Crystal & Space group & System & Functional & Remark & Result \\
\hline
MoTaSe$_4$ & P$\bar{3}$m1, trigonal & - & rev-vdW-DF2 & - & DOS within ~0.4 eV of E$_F$ 0.352 states/eV per atom \\
NiTi$_2$Si$_3$ & C222, orthorhombic & - & DFT-PBE & - & DOS within ~0.4 eV of E$_F$ 0.778 states/eV per atom \\
WCoP & Pnma, orthorhombic & +3% strain along the [010] axis, no transverse cell relaxation & PW91 & - & DOS within ~0.4 eV of E$_F$ 0.646 states/eV per atom; E$_{strain}$ 11.83 meV atom⁻¹; uniaxial stress σ (positive in tension) 10.14 GPa \\
Sn$_3$Ag$_{12}$Sb & Pmm2, orthorhombic & - & DFT-PBEsol & - & DOS within ~0.4 eV of E$_F$ 0.242 states/eV per atom \\
WMo3Te8 & Pm & - & DFT (LDA) & - & DOS within ~0.4 eV of E$_F$ 0.360 states/eV per atom \\
IrTiSr$_2$O$_6$ & I4/m, tetragonal & - & DFT (r2SCAN) & doubtful: the average over energy may be far from the value at the Fermi level itself, and can even change the other way & DOS within ~0.4 eV of E$_F$ 0.358 states/eV per atom \\
InBN$_2$ & R32, rhombohedral & at 4 GPa & rev-vdW-DF2 & - & DOS within ~0.4 eV of E$_F$ 0.125 states/eV per atom \\
BaCo2AsPO8 & R3 & - & DFT (LDA) & doubtful & DOS within ~0.4 eV of E$_F$ 0.334 states/eV per atom; spin polarization P close to the Fermi level -99.25 % \\
Nb2S2SeTe & P3m1 & P3m1 order with 27% unlike pairs & DFT-PBEsol & doubtful & DOS within ~0.4 eV of E$_F$ 0.784 states/eV per atom \\
Hf3TiAl2C2 & P-3m1 & -0.75% biaxial strain in the (0001) plane & DFT (r2SCAN) & - & DOS within ~0.4 eV of E$_F$ 0.316 states/eV per atom; E$_{strain}$ 1.987 meV atom⁻¹; mean in-plane stress σ$_∥$ (positive = tensile) -2.676 GPa \\
SnGeGaSb3Te8 & Pm & +2.4% uniaxial strain along [010], other dimensions held & PBE+D3(BJ) & - & DOS within ~0.4 eV of E$_F$ 0.415 states/eV per atom; uniaxial stress σ (positive in tension) 1.677 GPa \\
ordered PtS$_{0.5}$Se$_{1.5}$ & C2/m, monoclinic & - & optB88-vdW & doubtful: it relaxed to a cell whose proportions differ from the given one's by over 8% & DOS within ~0.4 eV of E$_F$ 0.175 states/eV per atom; total-energy difference E − E(ordered Pm) -0.528 meV atom⁻¹ \\
Sn$_3$Cu$_2$Au & Cm, monoclinic & biaxially strained by +1.5% in the (001) plane & r2SCAN+D3(BJ) & - & DOS within ~0.4 eV of E$_F$ 0.343 states/eV per atom; E$_{strain}$ 3.647 meV atom⁻¹; mean in-plane stress σ$_∥$ (positive = tensile) 2.007 GPa \\
Al$_4$Ga$_4$N$_7$As & Pm, monoclinic & at 4.5 GPa & DFT-PBE & - & DOS within ~0.4 eV of E$_F$ 0.054 states/eV per atom \\
ordered MoVS$_{3.5}$Se$_{0.5}$ & P3m1, trigonal & - & DFT-PBE & - & DOS within ~0.4 eV of E$_F$ 0.251 states/eV per atom; spin polarization P close to the Fermi level -20.05 %; largest single-site spin moment (m$_{max}$) 1.028 Bohr magnetons \\
MoSeO6 & Pmn21 & - & r2SCAN+rVV10 & doubtful & DOS within ~0.4 eV of E$_F$ 0.157 states/eV per atom \\